DFT results

[r2SCAN+rVV10] free-standing Hf0.5Zr0.5O2 slab (parent phase: antipolar orthorhombic Pbca, orientation: (011), cation layers: 12), indexed with a = 10.0 Å, b = 5.2 Å, c = 5.1 Å, alternating Hf/Zr layers, no adsorbates (remark: not checked against measurements): mean cation Bader charge in cation layer 7 (counted from the face with the higher vacuum level) = 2.67 e, mean cation Bader charge in cation layer 8 (counted from the face with the higher vacuum level) = 2.67 e, mean cation Bader charge in cation layer 9 (counted from the face with the higher vacuum level) = 2.67 e, mean cation Bader charge in cation layer 10 (counted from the face with the higher vacuum level) = 2.67 e, mean cation Bader charge in cation layer 11 (counted from the face with the higher vacuum level) = 2.65 e, mean cation Bader charge in cation layer 12 (counted from the face with the higher vacuum level) = 2.57 e